DFT results

Crystal & Symmetry & System & observed & Method & Result \\
\hline
GeLa$_{3}$N & Pnma, #62 & - & - & r²SCAN & volumetric mass density 6.52 g/cc; E$_{hull}$ (compound itself excluded from the hull) 27 meV/atom; atomization energy per atom 5.14 eV atom⁻¹; N(E$_{F}$) 0.61 per eV per atom \\
F$_{2}$O$_{3}$ScTa & C2/c, #15 & - & - & r²SCAN & net magnetic moment μ 0.00 μ_B/atom \\
vanadyl phosphate & P4/nmm, #129 & - & - & r²SCAN+rVV10 & volumetric mass density 3.38 g/cc; E$_{hull}$ (compound itself excluded from the hull) 21 meV/atom; atomization energy per atom 5.70 eV atom⁻¹ \\
Li4MgInSn4 & P4/mmm & - & - & r²SCAN & computed band gap E$_{g}$ 0.00 eV \\
H$_{3}$LiO$_{5}$Se & Cc, #9 & - & - & r²SCAN & average volume per atom 11.6 A^3/atom \\
BiO$_{3}$Sb & P4$_{1}$, #76 & - & - & PBEsol & average volume per atom 15.4 A^3/atom \\
ZrO2 & Pbcn & temperature: 600 & - & Boltzmann equation in r²SCAN & isotropic average of the lattice thermal conductivity at 600 K at the r2SCAN level 4.1 W m-1 K-1; lattice thermal conductivity along the least conductive direction at 600 K (BTE, r2SCAN) 3.13 W m-1 K-1; r2SCAN Boltzmann-transport lattice thermal conductivity anisotropy (highest/lowest direction) at 600 K 1.53; mean ratio of phonon line width to phonon frequency at 600 K (DFT-BTE, r2SCAN) 4.3 %; proportion of κ$_{L}$ due to wave-like phonon tunnelling at 600 K (Boltzmann equation, r2SCAN) 17 % \\
tetragonal zircon bismuth vanadate & - & - & - & r²SCAN+D4 & E$_{f}$ -2.16 eV atom⁻¹ \\
GaTeCl & Cmc21 & - & - & r²SCAN, of the electrons alone & birefringence magnitude 0.525; refr. index 2.359 \\
C$_{2}$MgRe & R$\bar{3}$m, #166 & - & - & r²SCAN & E$_{f}$ 0.41 eV atom⁻¹ \\
TlS & I4/mcm & - & hole mass 0.11 m_e (tetragonal, density-of-states) & PBE & maximum eigenvalue of the hole effective-mass tensor 1.46 m0; m*$_{DOS}$,h 0.74 m0; energy separation to the next band at the valence band maximum 0.91 eV; closest approach in energy of the top valence band to the next lower band around the VBM 0.85 eV; contrast between electron and hole directions 3.9; average effective mass of the heavier carrier 0.69 m0 \\
ordered Sc$_{0.5}$Al$_{0.5}$N & R3m, #160 & - & - & r²SCAN+rVV10 & average volume per atom 11.3 A^3/atom \\
BiCl$_{6}$NaRb$_{2}$ & R$\bar{3}$, #148 & temperature: 300 & - & PET-OMAD, anharmonic (SCPH), static frequency at 300 K (on a structure that the potential relaxed and DFT didn't) & static frequency of the lowest Γ-point optical phonon at 300 K from SCPH with a machine-learned potential -10 1/cm \\
CaF$_{4}$Mg & Cmc2$_{1}$, #36 & - & - & r²SCAN & shear modulus 30.8 GPa; modulus of elasticity 81.6 GPa \\
Br$_{4}$Ga$_{2}$I$_{3}$K & P1, #1 & - & - & r²SCAN+rVV10 & average volume per atom 36.1 A^3/atom \\
PbTa2O6 & P-31m & - & - & r²SCAN+rVV10 & average volume per atom 14.3 A^3/atom \\
cubic CsPbBr3 & Pm-3m & - & - & r²SCAN+rVV10 & net magnetic moment μ 0.00 μ_B/atom \\
lead metavanadate & P$\bar{3}$, #147 & - & - & r²SCAN & conduction-band density of states effective mass 3.94 m0; lightest principal electron mass 1.21 m0; largest principal value of the conduction-band effective mass tensor 2.67 m0; interband spacing to the next-higher band at the electron band edge 0.46 eV; m*$_{DOS}$,h 1.32 m0; smallest principal effective mass of holes 1.23 m0 \\
cadmium tin phosphide & Pna2$_{1}$, #33 & - & CdSnP2 (I-42d): formation enthalpy -89.8 kJ/mol & r²SCAN & E$_{f}$ -0.17 eV atom⁻¹ \\
RbNbS3 & P63mc & - & - & r²SCAN+rVV10 & net magnetic moment μ 0.00 μ_B/atom \\
Cd$_{2}$La$_{5}$Sr & P4/mmm, #123 & - & - & r²SCAN & E$_{f}$ -0.18 eV atom⁻¹ \\
ordered CuTe$_{0.25}$S$_{0.75}$ & P$\bar{3}$m1, #164 & - & - & r²SCAN+rVV10 & average volume per atom 18.5 A^3/atom \\
BiBrI$_{2}$ & C2/m, #12 & - & - & perturbation theory for the dielectric response (r²SCAN) & ε$_{∞}$ (polaron model input) 6.27 \\
Cu$_{3}$SeTe$_{2}$ & Cmcm, #63 & - & - & r²SCAN+rVV10 & volumetric mass density 6.25 g/cc; E$_{hull}$ (compound itself excluded from the hull) 45 meV/atom; atomization energy per atom 3.42 eV atom⁻¹; N(E$_{F}$) 0.36 per eV per atom \\